With DFT-PBE, we obtain for GeSi5 in No. 156 an enthalpy of formation of 0.01 eV atom⁻¹. Calculations on Eu4HgSnS6 in No. 164 with PET-OMat-S (machine-learned potential) yield an enthalpy of formation of -1.49 eV atom⁻¹. With DFT (r2SCAN), we obtain for Zr2N2O in I4/mmm an enthalpy of formation of -2.36 eV atom⁻¹. Calculations on SnSiC2 in P3m1 (P3m1 order with 12% unlike pairs) with r²SCAN+rVV10 (remark: doubtful: it includes the strain energy of another functional's geometry) yield an enthalpy of formation of 0.35 eV atom⁻¹.